## Gd$_2$GeO$_5$ (C2/c)
r2SCAN results
spacing between the uppermost valence band and the next one of like spin: 0.10 eV

## ordered Ga$_{0.5}$Al$_{0.5}$F$_2$ (C2/m)
r²SCAN+rVV10 results
density: 3.67 g/cm3